Benchmark for Be3P2 (Ia-3)

Lattice constant a
- calculated, DFT (r2SCAN): 10.2 Å
- experiment: 10.17 Å (cubic, anti-Mn2O3 type)
- experiment: 10.15 Å (α)
- experiment: 10.1 Å

Density
- calculated, hybrid DFT (HSE06): 2.25 g/cm³
- calculated, DFT (r2SCAN): 2.23 g/cm³
- calculated, r2SCAN+rVV10: 2.24 g/cm³
- calculated, r2SCANh: 2.24 g/cm³
- experiment: 2.24 g/cm³ (cubic, 298 K)
- experiment: 2.234 g/cm³ (Mn2O3 type)